First-principles data

Ir in Fm-3m, free-standing 0.65 nm diameter [100] nanowire, 9 atoms per repeat; RPBE on rescaled r²SCAN geometries (remark: functionals differ widely on its moments; its moments gain little, and may vanish with more k-points); electronic density of states at the Fermi energy, N(EF) 1.93 states/(eV atom)
TiSi2 in Fddd, randomly placed Ti vacancies, 11.9 per 100 lattice sites, or 36% of the Ti sites; LDA on PBEsol geometries; electronic density of states at the Fermi energy, N(EF) 0.45 states/(eV atom)
Al3Sc in Pm-3m, randomly placed interstitial H atoms, 12.0 per 100 lattice sites, begun on the site that a DFT search chose; DFT (PBEsol) (remark: the interstitials may not be on their most stable site); electronic density of states at the Fermi energy, N(EF) 0.32 states/(eV atom)
CoSi2 in Fm-3m, free-standing 0.46 nm diameter [110] nanowire, 5 atoms per repeat, as Co2Si3; DFT (r2SCAN) (remark: magnetic here, unlike the bulk, perhaps spuriously; functionals differ widely on its moments; a lower magnetic state may have been missed); electronic density of states at the Fermi energy, N(EF) 0.601 states/(eV atom)
tetragonal intermetallic TiAl in P4/mmm, random distribution of Ti on the Al sublattice, 6% of Al sites, equivalent to 2.9 per 100 total lattice sites; DFT (PBEsol); electronic density of states at the Fermi energy, N(EF) 0.94 states/(eV atom)
cubic Cu in Fm-3m, random distribution of P on the Cu sublattice, c = 12.0/100 per lattice site; DFT (PBEsol); electronic density of states at the Fermi energy, N(EF) 0.30 states/(eV atom)
tetragonal NbAs (niobium arsenide) in I41md, unsupported (001) film with a thickness of 1.77 nm, made, asymmetric slab of 12 atomic layers, ordered F adlayer (8.3 atoms/nm²) on the Nb-terminated top surface; PBEsol on rescaled r²SCAN geometries; electronic density of states D(EF) per atom of the conducting material 0.368 states/(eV atom)
cubic intermetallic RhAl in Pm-3m, random distribution of Ru on the Rh sublattice, 24% of Rh sites, equivalent to 11.8 per 100 total lattice sites; r²SCAN on PBEsol geometries; electronic density of states at the Fermi energy, N(EF) 0.16 states/(eV atom)
non-crystalline Ir65B35, quenched from the melt; r²SCAN on PBEsol geometries (remark: a learned potential made the glass); Fermi-level density of states 0.59 states/(eV atom)
TiN in Fm-3m, free-standing 0.64 nm thick (100) film, 3 atomic layers, with 5.6 F atoms/nm² adsorbed in an ordered layer on the top face; DFT (r2SCAN); electronic density of states D(EF) per atom of the conducting material 0.337 states/(eV atom)
NiSi2 in Fm-3m, free-standing 0.62 nm thick (111) film, 6 atomic layers, both faces Si-terminated and cut 0.78 Å above the next Ni layer, with 8 O atoms/nm² adsorbed in an ordered layer on the top face; DFT (r2SCAN); electronic density of states D(EF) per atom of the conducting material 0.265 states/(eV atom)
cubic Ta in Im-3m, unsupported nanowire of diameter 1.33 nm with its axis along [110], made, 36 atoms/cell; DFT (r2SCAN) (remark: magnetic here, unlike the bulk, perhaps spuriously; functionals differ widely on its moments); electronic density of states at the Fermi energy, N(EF) 0.860 states/(eV atom)
cubic W in Im-3m, unsupported nanowire of diameter 0.8 nm with its axis along [110], made, 14 atoms/cell; RPBE on rescaled r²SCAN geometries (remark: functionals differ widely on its moments); electronic density of states at the Fermi energy, N(EF) 1.24 states/(eV atom)
cubic Mo3Si (molybdenum silicide) in Pm-3n, unsupported nanowire of diameter 0.48 nm with its axis along [100], made, 6-atom Mo4Si2 repeat unit; PBEsol + non-self-consistent spin-orbit coupling on rescaled r²SCAN geometries; electronic DOS per atom at the Fermi energy (smearing applied, Fermi energy in the bandgap) 0.0218 states/(eV atom)
orthorhombic Ni2Si (nickel silicide) in Pnma, O atoms dispersed at random in the lattice interstices, c = 6.2/100 per lattice site; LDA on PBEsol geometries; electronic density of states at the Fermi energy, N(EF) 0.40 states/(eV atom)
Mo in Im-3m, free-standing 0.44 nm diameter [100] nanowire, 3 atoms per repeat; RPBE on rescaled r²SCAN geometries (remark: partly reconstructed from the ideal cut); electronic density of states at the Fermi energy, N(EF) 0.662 states/(eV atom)
WSi2 in I4/mmm, free-standing 1.17 nm thick (001) film, 9 atomic layers, both faces Si-terminated and cut 1.29 Å above the next W layer; DFT (r2SCAN); electronic density of states at the Fermi energy, N(EF) 0.296 states/(eV atom)
cubic intermetallic RuAl in Pm-3m, unsupported (110) film with a thickness of 1.05 nm, made, slab of 5 atomic layers, ordered F adlayer (7.9 atoms/nm²) on the top surface; DFT (r2SCAN) (remark: magnetic here, unlike the bulk, perhaps spuriously; functionals differ widely on its moments); electronic density of states D(EF) per atom of the conducting material 0.798 states/(eV atom)
Al in Fm-3m, free-standing 1.51 nm diameter [100] nanowire, 45 atoms per repeat; RPBE on rescaled r²SCAN geometries; electronic density of states at the Fermi energy, N(EF) 0.368 states/(eV atom)
amorphous Ru65O35, melt-quenched; LDA on PBEsol geometries (remark: not fully relaxed; a learned potential made the glass); Fermi-level density of states 0.78 states/(eV atom)
cubic intermetallic Al3Lu in Pm-3m, vacancies created by randomly removing Lu atoms, 23% of Lu sites, equivalent to 5.8 per 100 total lattice sites; DFT (PBEsol); electronic density of states at the Fermi energy, N(EF) 0.30 states/(eV atom)
NiAl in Pm-3m, free-standing 0.56 nm diameter [100] nanowire, 6 atoms per repeat, as Al3Ni3; PBEsol on rescaled r²SCAN geometries (remark: functionals differ widely on its moments; its moments gain little, and may vanish with more k-points); electronic density of states at the Fermi energy, N(EF) 0.857 states/(eV atom)
tetragonal intermetallic Ru2Al3 in I4/mmm, disorder due to antisite defects, LRO parameter 0.75, ordered = 1, random = 0; LDA on PBEsol geometries (remark: run without spin, though such a defect may be magnetic); electronic density of states at the Fermi energy, N(EF) 0.44 states/(eV atom); excess energy per atom over the defect-free crystal 0.182 eV/atom
IrSi in Pnma, free-standing 0.63 nm thick (001) film, 8 atomic layers, both faces Si-terminated and cut 0.89 Å above the next Ir layer; RPBE on rescaled r²SCAN geometries; electronic density of states at the Fermi energy, N(EF) 0.361 states/(eV atom)
tetragonal intermetallic CuAl2 in I4/mcm, unsupported (110) film with a thickness of 1.84 nm, made, 17-atomic-layer slab with two Al-terminated surfaces, each cleaved 1.35 Å above the underlying Al layer, top side carrying an ordered H adlayer of 4.9 × 10¹⁴ atoms/cm²; PBEsol on rescaled r²SCAN geometries; electronic density of states D(EF) per atom of the conducting material 0.368 states/(eV atom)
trigonal Ta2N (tantalum nitride) in P-3m1, random distribution of B on the N sublattice, 9% of N sites, equivalent to 3.0 per 100 total lattice sites; LDA on PBEsol geometries; electronic density of states at the Fermi energy, N(EF) 0.37 states/(eV atom)
hexagonal NbSi2 (niobium silicide) in P6222, unsupported nanowire of diameter 0.65 nm with its axis along [0001], made, 15-atom Nb5Si10 repeat unit; PBEsol + non-self-consistent spin-orbit coupling on rescaled r²SCAN geometries (remark: partly reconstructed from the ideal cut); electronic density of states at the Fermi energy, N(EF) 0.370 states/(eV atom)
cubic intermetallic CoAl in Pm-3m, unsupported nanowire of diameter 0.84 nm with its axis along [111], made, 24-atom Al12Co12 repeat unit; RPBE on rescaled PBEsol geometries; electronic density of states at the Fermi energy, N(EF) 0.824 states/(eV atom)
cubic ZrN (zirconium nitride) in Fm-3m, vacancies created by randomly removing Zr atoms, 12% of Zr sites, equivalent to 5.8 per 100 total lattice sites; LDA on PBEsol geometries; electronic density of states at the Fermi energy, N(EF) 0.24 states/(eV atom)
tetragonal intermetallic Al3Hf in I4/mmm, disorder due to antisite defects, tetragonal D022, degree of long-range order 0.75 on a scale from 0 for random to 1 for ordered; DFT (PBEsol); electronic density of states at the Fermi energy, N(EF) 0.43 states/(eV atom); excess energy per atom over the defect-free crystal 0.118 eV/atom
RhSi in Pnma, randomly placed interstitial O atoms, 6.0 per 100 lattice sites; r²SCAN on PBEsol geometries (remark: many defects may have changed form on relaxing); electronic density of states at the Fermi energy, N(EF) 0.31 states/(eV atom)
cubic RuSi (ruthenium silicide) in Pm-3m, unsupported nanowire of diameter 0.47 nm with its axis along [100], made, 4-atom Ru2Si2 repeat unit; RPBE on rescaled r²SCAN geometries; electronic density of states at the Fermi energy, N(EF) 1.28 states/(eV atom)